Computed values

formula; space group; case; method; result
Ag2CuSn; Pmm2; -; TPSS; density of electronic states g(E) within roughly 0.2 eV on either side of the Fermi level 0.268 states/eV per atom
bcc V; -; under biaxial strain of +1% in the (110) plane; GGA-PBE; "density of electronic states g(E) within roughly 0.2 eV on either side of the Fermi level 1.715 states/eV per atom; Fermi-surface average of v_F 4.043 10⁵ m/s; strain energy E_s 1.391 meV per atom; avg. in-plane stress (+ = tension) 1.438 GPa"